[a hydrogen-like model (on r2SCAN's band mass)] CdIn2SnAs4 (space group I-42m), Ge_In (remark: a hydrogen-like estimate): donor ionisation energy EC − ED calculated with HSE06 = 0.00 eV, ionisation energy of the defect's deepest level with respect to the nearer band edge (HSE06) = 0.00 eV
[the study of a defect in HSE06 (with r2SCAN+rVV10's lattice and size correction)] Tl2HfO3 (space group P21/m), interstitial S: donor ionisation energy EC − ED calculated with HSE06 = 0.59 eV, ionisation energy of the defect's deepest level with respect to the nearer band edge (HSE06) = 0.92 eV
[the study of a defect in HSE06 (with r2SCAN's lattice and size correction)] Dy2O3 (space group Ia-3), Tc on Dy's site (remark: 4f levels left out): donor ionisation energy EC − ED calculated with HSE06 = 1.64 eV, HSE06 acceptor ionisation energy of the defect, measured from the top of the valence band = 4.82 eV, ionisation energy of the defect's deepest level with respect to the nearer band edge (HSE06) = 1.64 eV
[the study of a defect in HSE06 (with r2SCAN+rVV10's lattice and size correction)] stibnite-type BiSbSe3, Se_i: donor ionisation energy EC − ED calculated with HSE06 = 0.85 eV, HSE06 acceptor ionisation energy of the defect, measured from the top of the valence band = 1.28 eV, ionisation energy of the defect's deepest level with respect to the nearer band edge (HSE06) = 0.59 eV
[a hydrogen-like model (on r2SCAN+rVV10's band mass)] Cd8Te7Se (space group F-43m), Bi on Cd's site (remark: a hydrogen-like estimate): donor ionisation energy EC − ED calculated with HSE06 = 0.01 eV, ionisation energy of the defect's deepest level with respect to the nearer band edge (HSE06) = 0.01 eV
[a hydrogen-like model (on r2SCAN+rVV10's band mass)] Ga7AlSb8 (space group F-43m), Te on Sb's site (remark: a hydrogen-like estimate): donor ionisation energy EC − ED calculated with HSE06 = 0.01 eV, ionisation energy of the defect's deepest level with respect to the nearer band edge (HSE06) = 0.01 eV
[a hydrogen-like model (on r2SCAN+rVV10's band mass)] tungstenite (WS2) (space group P63/mmc), Al_i (remark: a hydrogen-like estimate): donor ionisation energy EC − ED calculated with HSE06 = 0.08 eV
[the study of a defect in HSE06 (with r2SCAN's lattice and size correction)] Y3BiS6 (space group P21/m), vanadium substitutional on Bi: donor ionisation energy EC − ED calculated with HSE06 = 1.52 eV, HSE06 acceptor ionisation energy of the defect, measured from the top of the valence band = 1.10 eV, ionisation energy of the defect's deepest level with respect to the nearer band edge (HSE06) = 1.10 eV
[the study of a defect in HSE06 (with r2SCAN's lattice and size correction)] monoclinic HfO2, As_Hf: donor ionisation energy EC − ED calculated with HSE06 = 3.50 eV, HSE06 acceptor ionisation energy of the defect, measured from the top of the valence band = 2.22 eV, ionisation energy of the defect's deepest level with respect to the nearer band edge (HSE06) = 2.22 eV
[the study of a defect in HSE06 (with r2SCAN's lattice and size correction)] LaAl3O6 (space group C2/c), Sn on Al's site: donor ionisation energy EC − ED calculated with HSE06 = 2.33 eV, HSE06 acceptor ionisation energy of the defect, measured from the top of the valence band = 3.38 eV, ionisation energy of the defect's deepest level with respect to the nearer band edge (HSE06) = 2.33 eV
[the study of a defect in HSE06 (with r2SCAN+rVV10's lattice and size correction)] NaCa2Cl5 (space group Cmcm), Al_Ca: donor ionisation energy EC − ED calculated with HSE06 = 2.10 eV, HSE06 acceptor ionisation energy of the defect, measured from the top of the valence band = 4.57 eV, ionisation energy of the defect's deepest level with respect to the nearer band edge (HSE06) = 2.10 eV
[a hydrogen-like model (on r2SCAN+rVV10's band mass)] CdInPS (space group R3m), B_Cd (remark: a hydrogen-like estimate): donor ionisation energy EC − ED calculated with HSE06 = 0.01 eV, ionisation energy of the defect's deepest level with respect to the nearer band edge (HSE06) = 0.01 eV